| formula | space group | system | method | remark | result |
|---|---|---|---|---|---|
| Ge (germanium) | Fd-3m | ordered alloy with oxygen at a site fraction x = 1/16 on the germanium sublattice, charge-neutral Ge15O supercell, space group Imm2, sheared along [11-2] on the (111) plane, all other stresses zero | RPBE | not checked against measurements; the cell distorts with no load, and only one orientation of that was followed; earlier instabilities weren't tested | ideal shear strength (first peak of the true stress) 3.55 GPa; engineering shear strain at the peak stress 24.5 %; change in the ideal shear strength from the pure host's -28.1 % |
| BaF2 (barium fluoride) | Fm-3m | C1 fluorite lattice, fully relaxed shear along [11-2] on the (111) plane | r²SCAN | this method missed its lab check; in r2SCAN an instability sets in before the peak; the crystal gives way abruptly | ideal shear strength (first peak of the true stress) 8.98 GPa |
| BeTe (beryllium telluride) | F-43m | pure shear stress on the (111) plane in the [11-2] direction | RPBE | the same calculation in r2SCAN missed its lab check; another distortion may set in much earlier | ideal shear strength (first peak of the true stress) 6.57 GPa |
| W (tungsten) | Pm-3n | A15-type, sheared along [010] on the (001) plane, remaining stresses relaxed to zero | r²SCAN | this method missed its lab check | ideal shear strength (first peak of the true stress) 23.8 GPa; ratio of the ideal strength to the shear modulus 0.220 |
| CoAl | Pm-3m | in shear on (123) along [-1-11], other stresses relaxed | RPBE | the same calculation in r2SCAN missed its lab check | ideal shear strength (first peak of the true stress) 11.3 GPa |
| Ni (nickel) | Fm-3m | pure shear stress on the (111) plane in the [1-10] direction | r²SCAN | the same calculation in PBEsol missed its lab check | ideal shear strength (first peak of the true stress) 7.46 GPa |
| Ag (silver) | Fm-3m | pure shear stress on the (001) plane in the [110] direction | r²SCAN | this method missed its lab check; in r2SCAN an instability sets in before the peak | ideal shear strength (first peak of the true stress) 4.64 GPa; ratio of the ideal strength to the shear modulus 0.112 |